DFT results

GGA-PBEsol gives PtNi3Se6 (R3) a K_0 of 115 GPa.
SevenNet-l3i5 (machine-learned potential) predicts that In3TeIS (P3m1) has a K_0 of 23 GPa.
PET-MAD-S 1.6 (machine-learned potential) predicts that the Al-Nb-W compound AlNb2W3 (P4/mmm, #123) has a K_0 of 187 GPa.
LDA gives RuPd3 (Pm-3m) a K_0 of 260 GPa.
PET-OMat-S (machine-learned potential) gives W2RuPt3Ni2 (Fmmm) a K_0 of 264 GPa.
PET-OMAD-S (machine-learned potential) gives ordered Sn0.1Si0.9 (I-4, #82) a K_0 of 81 GPa.
SevenNet-l3i5 (machine-learned potential) predicts that the Sc-Nb-Zr compound ScNb3Zr2 (P-62m, #189) has a K_0 of 127 GPa.
GGA-PBEsol predicts that the Ca-Zr-Cu compound CaZrCu2 (P4/mmm, #123) has a K_0 of 71 GPa.
GGA-PBEsol gives Al4PAs2Sb (I-42m, #121) a K_0 of 70 GPa.
r²SCAN gives the Au-Ni-Ag-In compound Au2Ni3AgIn2 (C222, #21) a K_0 of 145 GPa.
GGA-PBEsol gives Cs2AuH5 (I4mm) a K_0 of 12 GPa.
GGA-PBEsol gives CdBe3STe3 (R3m) a K_0 of 60 GPa.
SevenNet-0 (machine-learned potential) predicts that Zr3Ti3SiAs2 (P-62m, #189) has a K_0 of 123 GPa.
r²SCAN predicts that the Ta-Rh compound TaRh (P4/nmm, #129) has a K_0 of 228 GPa.
PET-OMAD-S (machine-learned potential) gives LuRu (Pm-3m) a K_0 of 131 GPa.
GGA-PBEsol gives the Zr-Ti-Mn-Al compound Zr2TiMnAl3 (P6mm, #183) a K_0 of 104 GPa.